W(110), with half a layer of O in threefold hollows (2×1), reaction NH3 → NH2* + H* (dissociative adsorption), 1.13 nm² cell | r2SCAN+rVV10 | Bader charge of the reacting N atom at the transition state: -1.18 e | Bader charge of the reacting H atom at the transition state: 0.08 e